formula; space group; functional; result
La2Fe2O7; Fd-3m; r²SCAN; average spin moment per Fe atom including induced moments 3.98 μB
LaFeSi; P4/nmm; r²SCAN; average spin moment per Fe atom including induced moments 1.86 μB
Sr2Co(BO3)2; C2/m; r2SCAN+U; average spin moment per Co atom including induced moments 3 μB
AgCuCr2O4; P-6m2; r2SCAN+U; average spin moment per Cr atom including induced moments 3 μB
Cs3K3MnBr8; R-3m; r2SCAN+U+rVV10; average spin moment per Mn atom including induced moments 5 μB
KLiOsBr6; P-31c; r2SCAN+rVV10; average spin moment per Os atom including induced moments 2 μB
V6FeIn; Pm-3; r²SCAN; "average spin moment per V atom including induced moments 0.47 μB; average spin moment per Fe atom including induced moments 1.79 μB"
Rb3WCl7; P4/mbm; r2SCAN+U+rVV10; average spin moment per W atom including induced moments 2 μB
Ba3Er2Cu2PtO10; C2/m; r2SCAN+U; average spin moment per Cu atom including induced moments 1 μB
MnF4; I41md; r2SCAN+U; average spin moment per Mn atom including induced moments 3 μB
RbK2Cu2Cl6; C2/m; r²SCAN; average spin moment per Cu atom including induced moments 0.50 μB
Eu2Pt2In; C2/c; r2SCAN+U; average spin moment per Eu atom including induced moments 7.11 μB